Simulation summary

At the DFT-PBEsol level, SnSrAs (P4/nmm) shows an intrinsic resistivity at 300 K of 42.1 μΩ·cm. According to DFT-r2SCAN, LaNi (Cmcm) has an intrinsic resistivity at 300 K of 43.2 μΩ·cm.